Simulation summary

According to HSE06 hybrid DFT, an O vacancy in the interfacial region of orthorhombic HfO2(100) on amorphous SiO2 (3.0 Å into the orthorhombic HfO2 from interface 1, at a site bonded to 4 Hf) (remark: one site in one model; a metastable level; this method missed its lab check; includes rebonding) has a vertical transition level ε_v(-1 → -2) above the orthorhombic HfO2 valence band maximum of 6.20 eV, a relaxation energy after the vertical transition from charge -1 to -2 of 0.91 eV, a vertical transition level ε_v(-2 → -1) above the orthorhombic HfO2 valence band maximum of 4.36 eV, a relaxation energy after the vertical transition from charge -2 to -1 of 0.92 eV and a 1D configuration coordinate offset ΔQ, charge states -1/-2 of 7.0 amu^½ Å.